{"formula": "TaTiV2Si2", "sg": "P4mm", "xc": "WC", "electronic density of states near the Fermi level (within about 0.4 eV) [states/eV per atom]": 0.506}